Computed values

Compound, Space group, System, Theory, Largest atomic spin magnetic moment [μB]
monoclinic MnBiS2Cl, C2/m, +1% biaxial strain in the (001) plane, PBE+U, 4.553